| Crystal | Space group | Theory | Bulk modulus B [GPa] |
|---|---|---|---|
| FeB-type HfSi | Pnma | PET-OMAD-S (machine-learned potential) | 144 |
| MoWNb$_4$ | P$\bar{3}$m1 | HSE06 | 215 |
| Cu$_2$Ru$_4$NbTa | I4/mmm | GGA-PBEsol | 264 |
| In2Al2NSb3 | P3m1 | PET-MAD-S 1.6 (machine-learned potential) | 55 |
| HgLi$_2$GeS$_2$Se$_2$ | C2 | GGA-PBEsol | 40 |
| BiSnIn$_2$Pd | P3m1 | HSE06 | 55 |
| CaBa$_4$S$_5$ | R$\bar{3}$m | GGA-PBEsol | 49 |
| AlRbSbH | P3m1 | SevenNet-0+D3(BJ) (machine-learned potential) | 28 |